First-principles data

Q: What does ωB97M-V//ωB97X-D3(BJ) give for the gas-phase dissociation WCp(NO)⁺ → W(NO) + Cp⁺ (remark: not checked against measurements; spin-contaminated; a ground state's spin is unsure)?
A: The D(0 K) is 6.12 eV.

Task: estimate the ωB97M-V//ωB97X-D3(BJ) result for the gas-phase dissociation SiMe2I⁺ → SiMeI + CH3⁺ (remark: not checked against measurements).
Answer: D(0 K) 5.53 eV